Simulation summary

surface reaction N2H4(ads) → 2 NH2(ads) on Mo(110) with 2.3 EtCp per nm² coadsorbed, 1.75 nm² cell | harmonic transition-state theory on RPBE//rev-vdW-DF2 | log10 of the forward rate constant in s⁻¹ at 200 °C 5.8 | log10 of the forward rate constant in s⁻¹ at 300 °C 7.1 | log10 of the forward rate constant in s⁻¹ at 400 °C 8.1 | log10 of the backward rate constant in site⁻¹ s⁻¹ at 300 °C and unit coverages -11.7
W/Au(111) (single adatom, 3% biaxial tensile strain) | transition-state theory on PBEsol with r2SCAN+rVV10's prefactor (remark: not checked against measurements; the adatom is metastable, as it's lower once it enters or rearranges the surface; the prefactor is assumed, and may be tenfold off; only a scale, as the barrier is under 3 kT) | site-exchange rate per path with a top-layer atom, 25 °C 8.5e+11 s⁻¹ | site-exchange rate per path with a top-layer atom, 100 °C 1.1e+12 s⁻¹ | site-exchange rate per path with a top-layer atom, 250 °C 1.5e+12 s⁻¹ | site-exchange rate per path with a top-layer atom, 400 °C 1.8e+12 s⁻¹
amorphous In-Ga-Zn-O (In:Ga:Zn = 5:1:6), Zn atom (bonded to 4 O; 2.47 Å from the defect) at interstitial H (charge +1; as a hydroxyl; nearest metals Zn at 2.5 Å, Zn at 2.5 Å, Zn at 2.5 Å, Zn at 2.6 Å and Zn at 2.8 Å) | r²SCAN (remark: not checked against measurements; a learned potential made the glass; includes a lasting rearrangement of the glass; without the cell's charged background, about 0.2 eV higher per unit of positive charge; with the core hole its sign may differ) | ΔEB(Zn 1s, initial state) with respect to the pristine-film Zn average 0.05 eV | initial-state Zn 1s core-level binding energy shift relative to the same atom in the defect-free structure 0.13 eV
quartz (silica) in P3221, Mg_Si–Ge_Si, charge -1, spin 1/2, about C1 symmetry, nucleus: Ge with 4 O at 1.73 to 1.74 Å, part of the defect, 1.74 Å from the atom with the most spin | DD-PBE0 on HSE06 geometries (remark: HSE06, which gave the structure, may spread the hole too far) | CQ(⁷³Ge) 17.5 MHz | site spin magnetisation (Voronoi-cell integration) -0.007 electrons
Cu3Al in Pmmn, free-standing 0.63 nm thick (100) film, with the a axis shorter than b, 3 atomic layers, 300 K, current along [001], by projection on atomic spheres | r²SCAN | fraction of the ballistic conductance carried by layer 1 from the top (Al/Cu) 35.0 % | fraction of the ballistic conductance carried by layer 2 from the top (Al/Cu) 30.0 %
C_3≡Si• defect near the interface of SiO2 on the polar faces of 4H-SiC, 0.8 Å into the 4H-SiC from interface 1, the Si face, (0001), of 4H-SiC against SiO2, total charge 0, reaction: Si-H + H′2 → Si-H′ + HH′ | r²SCAN (remark: one path at one site in one model; an end point may not be fully relaxed; the products have a lower arrangement; the same calculation in HSE06 missed its lab check) | reverse barrier 2.65 eV
beta-silicon nitride, point defect Pb_Si, neutral, 1e20 defects/cm³, 300 K, relaxation-time approximation | HSE06 (partly with r2SCAN force constants) + T-matrix and Boltzmann transport (remark: the same calculation in r2SCAN missed its lab check; this method makes the pure crystal's conductivity far too high) | 50% accumulation frequency of the lattice thermal conductivity 5.9 THz | phonon MFP at 50% thermal conductivity accumulation 39 nm
reaction CoCp2* → Co(cyclo[CCHCHCHCH])(Cp)* + H* on Co/Si-terminated CoSi(100) precovered with 3.8 I per nm², 1.56 nm² cell | r2SCAN+rVV10//rev-vdW-DF2 (remark: the same calculation in rev-vdW-DF2 missed its lab check on clean surfaces' barriers; the search may have missed a lower arrangement of the layer; any barrier to entering the layer is left out; the slab's lower magnetic state isn't used) | TS energy vs. gas-phase reactant -2.02 eV
unsupported (110) slab of rutile TiO2 (space group P42/mnm) containing 6 cation layers, 2×1 cell, bare, doped with 2 La for Ti and 1 O vacancy per 38 Å² cell, dopants in the second cation layer | one-shot HSE06 on r2SCAN+rVV10 orbitals and geometries (remark: not checked against measurements; one-shot gaps come out too wide in this compound; the k-mesh can miss a band edge) | depth of the conduction band minimum below the vacuum level of the face near the dopants 4.39 eV | EA (far face) 4.36 eV | computed band-gap energy (counting any surface states) 4.03 eV
bixbyite indium oxide, Mo_In–Al_In, charge +3, on the In site with 6 O at 2.18 Å and the In site with 6 O at 2.13 to 2.23 Å, atom: O with 1 Mo at 1.82 Å and 2 In at 2.36 to 2.39 Å, 1.8 Å from the defect | r2SCAN ΔSCF (remark: such values missed their lab check) | O 1s core-level shift relative to the perfect crystal 1.82 eV | O 1s BE shift due to initial-state effects, relative to the perfect lattice 2.17 eV | ΔEB(O 1s) due to final-state effects (vs. the pristine host) -0.35 eV
amorphous In-Ga-Zn-O (In:Ga:Zn = 3:2:1), O atom (bonded to 1 In and 2 Ga; 3.82 Å from the defect) at an O vacancy (charge 0; the missing O was bonded to 1 In and 2 Ga; nearest metals In at 1.7 Å, Ga at 1.8 Å, Ga at 2.6 Å, Ga at 3.1 Å and In at 3.8 Å) | r²SCAN (remark: such values missed their lab check; a learned potential made the glass) | C_Q (e²qQ/h) of ¹⁷O 6.02 MHz | asymmetry ηQ of the quadrupole coupling tensor 0.11
amorphous ternary oxide containing indium and gallium in a mole ratio of 3 to 1, In atom (bonded to 5 O; 2.55 Å from the defect) at interstitial H (charge -1; as a hydroxyl; nearest metals Ga at 2.4 Å, In at 2.4 Å, In at 2.5 Å, In at 2.7 Å and In at 3.5 Å) | r²SCAN (remark: such values missed their lab check, which had only other elements; a learned potential made the glass; metals trap two of the electrons, and in HSE06 such forms are almost never as stable as charge +1; includes a lasting rearrangement of the glass) | C_Q(¹¹⁵In) -131 MHz | asymmetry ηQ of the quadrupole coupling tensor 0.29